Computed values

| compound | case | theory | remark | result |
|---|---|---|---|---|
| β-Si₃N₄(0001) slab capped with 6.0 NH₂/nm² and 6.0 NH/nm² | etch step (*N)2(*NH)ZrF + H2O(g) → (*N)2ZrF(OH)···*NH2 (H2O adding across the Zr-N back bond (to *NH); Zr in place of the reacting Si atom; the site also has a dative bond to *NH), lateral cell size: 1.50 nm² | HSE06-D3(BJ)//r2SCAN+rVV10 | not checked against measurements | adsorption energy E_ads before reaction (negative = exothermic) -0.67 eV; product energy relative to the separated reactants -0.98 eV |
| hydroxylated MgO(111) at a bridging OH density of 13.1 nm⁻² | reaction OH* + aniline → NHPh* + H2O (surface group's replacement), 0.91 nm² simulation cell | r2SCAN+rVV10 | not checked against measurements | E_ads before reaction (negative = bound) -0.59 eV |
| Si(110) with a monolayer of F (one on each outermost Si atom) | etch step (*Si)(*SiF)SiF2 + HF(g) → (*SiF)SiF3 + *SiH (HF breaking the Si-Si back bond; once the site has reacted with 1 F2), lateral cell size: 1.25 nm² | rev-vdW-DF2//r2SCAN+rVV10 | not checked against measurements | adsorption energy E_ads before reaction (negative = exothermic) -0.26 eV; product energy relative to the separated reactants -1.87 eV |
| (110)-oriented rutile TiO₂ with a bare surface | ligand transfer O* + CCl4 → O-CCl3* + Cl*, which hands Cl to a top Ti atom (originally bonded to 5 O), in-plane supercell area: 1.15 nm2 | rev-vdW-DF2//r2SCAN+rVV10 | not checked against measurements; sensitive to the slab's thickness | E_ads before reaction (negative = bound) -0.58 eV |